Simulation summary

Within HSE06, a C interstitial defect in a-Ta28.57O71.43 (mean across sites) (remark: this method missed its lab check; a learned potential made the glass; only 1 of 6 sites gave a value) is found to have an ε_vert(+1→0) − E_VBM of 4.80 eV and an energy separation from the vertical +1 → 0 level up to the conduction band edge of -0.01 eV.